Calculated properties

Crystal  Space group  Theory  Debye velocity v_D [km/s]  Highest acoustic velocity v_max over all propagation directions [km/s]  min. single-crystal sound speed (all directions) [km/s]  Polycrystalline acoustic impedance [MRayl]  κ_min (Cahill, 300 K) [W/mK]
Na₄GeO₄  P1̄  r2SCAN meta-GGA  3.53  6.17  2.62  18.0  1.03
Mg₂GaAsN₄  Pmn2₁  r2SCAN meta-GGA  4.82  8.37  3.62  34.2  1.36
ordered ZnSe₀.₂₅S₀.₇₅  R3m  r2SCAN meta-GGA  3.06  5.58  2.16  23.2  0.73
MgHgO2  R-3m  r2SCAN meta-GGA  1.69  7.36  0.67  34.2  0.74
BeCdGe₂P₄  I4̄  r2SCAN+rVV10  3.89  6.43  2.96  25.0  0.88
TiSn₂O₆  P4₂/mnm  r2SCAN+U+rVV10  4.50  8.58  2.60  47.1  1.34
Zn₂InPN₄  Pmn2₁  r2SCAN meta-GGA  4.28  7.69  3.42  42.3  1.29
ordered InSb₀.₇₅P₀.₂₅  P4̄3m  r2SCAN+rVV10  2.32  4.09  1.71  21.3  0.43
La2(CN2)3  C2/m  r2SCAN meta-GGA  2.92  8.41  2.05  22.7  0.90
double perovskite Sr₂CuTeO₆  -  r2SCAN+U  3.33  6.54  2.70  35.6  1.05
AgHg₂BS₄  Pmn2₁  r2SCAN meta-GGA  2.05  4.25  1.69  24.9  0.53
ZnSb₄O₉  P2/c  r2SCAN meta-GGA  2.89  6.17  1.64  30.9  0.91
chalcopyrite BeSiAs₂  I4̄2d  r2SCAN meta-GGA  4.34  6.76  3.41  26.3  0.97
larnite (Ca₂SiO₄)  -  r2SCAN meta-GGA  4.56  8.33  3.38  24.8  1.29
MgBeS₂  Pna2₁  r2SCAN meta-GGA  4.45  7.72  3.62  16.5  1.03
YMoO₃  Pnma  r2SCAN+U  3.75  7.56  2.79  41.9  1.15
BaSrTa₂O₇  Immm  r2SCAN meta-GGA  3.50  6.89  2.49  41.2  0.99
BaZnCl₄  Pbcn  r2SCAN meta-GGA  2.02  3.80  1.46  11.9  0.41
ZnBeO₂  Pna2₁  r2SCAN meta-GGA  4.71  8.38  3.90  38.4  1.54
spinel CdIn₂O₄  Fd3̄m  r2SCAN meta-GGA  2.93  5.80  2.10  38.2  0.91
monoclinic Sr₂SiO₄  -  r2SCAN meta-GGA  3.67  6.61  2.75  26.8  1.04
SrNi₄O₈  R3̄m  r2SCAN+U  3.62  7.61  2.35  27.9  1.12
ordered Mg₀.₅Zn₀.₅S  P4̄m2  r2SCAN meta-GGA  3.28  6.27  2.20  17.7  0.77
ordered Sc₀.₅In₀.₅N  Pmc2₁  r2SCAN meta-GGA  3.39  6.66  2.59  32.8  0.97
Ta₂O₅  Pmmn  r2SCAN meta-GGA  3.12  7.02  1.53  47.4  0.99
Li₂BaMg(PO₄)₂  P3̄  r2SCAN meta-GGA  4.37  7.17  3.71  26.4  1.32
SrZrO3  Pnma  r2SCAN meta-GGA  4.52  7.27  3.81  38.9  1.20
LiMgBN₂  I4̄m2  r2SCAN meta-GGA  4.07  9.98  2.43  15.1  1.24
LiTaO₂  P6₃/mmc  r2SCAN meta-GGA  3.75  7.14  2.63  56.7  1.33
AlSiCN  P3m1  r2SCAN meta-GGA  7.69  12.06  6.25  37.3  1.69
Cs₂CdSnTe₄  I4̄2m  r2SCAN meta-GGA  1.44  3.02  1.08  12.0  0.23
Ca4ZrO6  R-3c  r2SCAN meta-GGA  3.64  8.36  2.44  24.2  1.08